First-principles data

Crystal  Symmetry  Theory  Remark  DFT-r2SCAN reaction barrier for H₂O dissociation starting from the free molecule and clean surface [eV]
(101)-oriented HfNi₂Si surface  Pnma  DFT-r2SCAN  on (101), with the saddle 1.06 eV below the gas  0.00
(101)-oriented HfIn surface  P4/mmm  DFT-r2SCAN  on (101), with the saddle 0.39 eV below the gas  0.00